Computed values

Calculations on CdPt3O6 (space group Cmmm) with r2SCAN+rVV10 yield a shear modulus G of 76 GPa and an elastic modulus (E) of 206 GPa.
With r²SCAN, we obtain for Ti3Pd5 (space group P4/mmm) a shear modulus G of 49 GPa and an elastic modulus (E) of 133 GPa.
Calculations on Yb3Ga4Al5 (space group P4/mmm) with r²SCAN yield a shear modulus G of 63.7 GPa and an elastic modulus (E) of 148 GPa.
Calculations on Nb9Ru4Os3 (space group Pm-3m) with GGA-PBE yield a shear modulus G of 56.7 GPa and an elastic modulus (E) of 158 GPa.
Calculations on EuNiAl4 (space group Pmma) with r²SCAN yield a shear modulus G of 59 GPa and an elastic modulus (E) of 141 GPa.
Calculations on KNaRh4As4 (space group P4/mmm) with r²SCAN yield a shear modulus G of 19 GPa and an elastic modulus (E) of 51 GPa.
Calculations on CaIrIn (space group Pnma) with r²SCAN yield a shear modulus G of 30 GPa and an elastic modulus (E) of 82 GPa.
With GGA-PBE, we obtain for ReMnB4 (space group P-6m2) a shear modulus G of 258 GPa and an elastic modulus (E) of 607 GPa.
Calculations on Ca3Ni2Be2P4 (space group P-3m1) with r²SCAN yield a shear modulus G of 54.8 GPa and an elastic modulus (E) of 137 GPa.
With GGA-PBE, we obtain for SmRh5 (space group P6/mmm) a shear modulus G of 76 GPa and an elastic modulus (E) of 199 GPa.
Calculations on CoBO3 (space group R-3c) with r2SCAN+U yield a shear modulus G of 162 GPa and an elastic modulus (E) of 397 GPa.
Calculations on Os9Ir (space group R3m) with r²SCAN yield a shear modulus G of 274 GPa and an elastic modulus (E) of 676 GPa.